First-principles data

| Crystal | System | Functional | Remark | ΔE_rxn (separated reactants → adsorbed products) [eV] |
|---|---|---|---|---|
| pristine NiSi(010) in the Pnma setting, where b is the smallest lattice parameter | reaction HfCp(NMe2)3 → Hf(NMe2)3* + C5H5* (with further changes of bonds; HfCp(NMe2)3 = (cyclopentadienyl)tris(dimethylamido)hafnium), slab cell with a surface area of 1.13 nm² | optB88-vdW//r2SCAN+rVV10 | not checked against measurements; other bonds change too; the slab has a lower form | -2.00 |
| amorphous HfO2 with 6.7 OH per 100 Å² of surface | reaction Hf(NMe2)4 → HfC8H24N4(H)* (in which the surface's O-H bond parts, with what it took from the surface in brackets; Hf(NMe2)4 = tetrakis(dimethylamido)hafnium) at a full inhibitor layer of (3-aminopropyl)triethoxysilane (bound by APTES + H* → SiC7H18NO2* + C2H6O; 1.7 per nm²), slab cell with a surface area of 1.19 nm² | optB88-vdW//r2SCAN+rVV10 | not checked against measurements; one patch of a glass that a learned potential made | -0.79 |